Simulation summary

DFT-r2SCAN gives the (100) face of YCuSb2 [P4/nmm, No. 129] (film 4.3 angstroms in thickness) a surface energy of 0.75 J/m2.

DFT-PBEsol predicts that a neutral Al vacancy in Ba2Al [I4/mmm] (27-atom cell, Al-rich) (remark: doubtful) has a formation energy of 0.57 eV.

r²SCAN+rVV10 predicts that a Mn atom occupying a Pd lattice site (Mn_Pd) (site 2 of 4) in Pd9Ni2Te [P4/mmm, No. 123] (1 out of 18) (remark: doubtful: it includes the strain energy of another functional's geometry) has a substitution energy of -1.52 eV.

HISS gives the (10-11) face of RuRh [P-3m1, No. 164] (film 9.0 angstroms in thickness) a work function of 4.59 eV.

HSE12 gives a neutral Cu interstitial in LiSc2BiO6 [R3] (40-atom cell) a calculated widest gap near the Fermi level of 2.549 eV, a calculated gap between filled and empty levels of 2.549 eV, a net spin moment of the cell of 1 μB and a largest spin moment on one atom of 0.770 μB.

DFT-PBEsol predicts that a film, in (001) orientation, of BaIrAs2 (about 11 Å thick, orientation given in the ordered crystal's axes, with nickel in place of the outermost iridium) has a mean distance to the nearest neighbour of 2.634 Å, a height between the outermost atoms of 9.133 Å and a distance from a replaced site to the nearest atom of the rest of the film of 2.326 Å.

MS0 predicts that Ag2AlInSe4 [C2, No. 5] (remark: doubtful: it includes the strain energy of another functional's geometry) has an energy of mixing from AgInSe2 and AgAlSe2 in the I-42d structure of 1.819 meV/atom.

SevenNet-l3i5+D3(BJ) (machine-learned potential) predicts that SnPtO4 [C2/m, No. 12] has a shear modulus (Hill average) of 38.78 GPa, a Young's modulus (Hill average) of 98.01 GPa and a Poisson's ratio (Hill average) of 0.264.

PBE0 gives Rb substituting for K in Cs5KBi2 [P-6m2] (1 in 4) a calculated widest gap near the Fermi level of 0.867 eV and a calculated gap between filled and empty levels of 0.867 eV.

v2-sregTM gives Mg2Ni3In3 [P6_3/mcm, No. 193] a density of states within about 0.4 eV of the Fermi level of 0.385 states/eV per atom.

PET-OMat-S (machine-learned potential) predicts that the (100) surface of TlCuBiCl6 [C2] (10.4 Å film) has a surface energy of 0.14 J/m2.

r²SCAN+SOC predicts that a Cd atom occupying an Ir lattice site (Cd_Ir) in NbIr [P4/mmm, No. 123] (1 out of 16) has a density of states within about 0.4 eV of the Fermi level of 0.728 states/eV per atom.

PET-OMat-S (machine-learned potential) gives AuAsTe [C2/m] (remark: doubtful: it relaxed to a cell whose proportions differ from the given one's by over 8%) a volume of 27.3 Å³/atom.

DFT-HSE06 gives the (11-20) surface of RbScHgBr6 [P312] (3.5 Å film) an ionization potential of 7.61 eV.

DFT-r2SCAN gives a Pt atom occupying a Hf lattice site (Pt_Hf) (12-fold site) in Hf5Te4 [I4/m, No. 87] (x_Pt = 4%) a lattice constant a of 10.72 Å, a lattice constant c of 3.769 Å, a mean distance from the doped site to its 12 nearest neighbours of 3.075 Å and a change in volume per atom of -0.635 %.

DFT-r2SCAN predicts that the (001) surface of CrRh2 [I41/amd] (11.3 Å film) (remark: doubtful) has a work function of 4.75 eV.

DFT (LDA) gives Ba3Ta2TiO9 [P-3m1] a density of states within about 0.4 eV of the Fermi level of 0.245 states/eV per atom.

EV93 predicts that a Hg atom occupying an Al lattice site (Hg_Al) (next to 8 Al, 3 Mo and 1 W) in WMo2Al8 [C2/m, No. 12] (1 out of 24) has a density of states within about 0.4 eV of the Fermi level of 0.285 states/eV per atom.

TASK predicts that the (110) face of Ta2WMn [P4/mmm, No. 123] (film 4.4 angstroms in thickness) has a magnetic moment of 0.69 μB/atom.

DFT-PBEsol predicts that a neutral Ra antisite on the Hf site (Ra_Hf) in RaHfO3 [Pm-3m, No. 221] (35-atom supercell) has a net spin moment of the cell of 1.999 μB and a largest spin moment on one atom of 0.325 μB.

DFT-HSE06 gives a Mo atom occupying a Mg lattice site (Mo_Mg) in Mg2SiO4 [Fd-3m, No. 227] (1 out of 16) a lattice constant a of 8.095 Å, a mean distance from the doped site to its 6 nearest neighbours of 2.148 Å and a change in volume per atom of 1.323 %.

DFT-HSE06 predicts that W has a density of states within about 0.4 eV of the Fermi level of 0.330 states/eV per atom.

DFT-PBEsol predicts that the (010) surface of ZrTiNbN3 [C2/c] (14.0 Å film) has a work function of 3.05 eV.

HISS predicts that a neutral Y antisite on the Al site (Y_Al) (8-fold site) in Y5PdAl4 [P4/mmm, No. 123] (40-atom supercell) has a density of states within about 0.4 eV of the Fermi level of 0.470 states/eV per atom.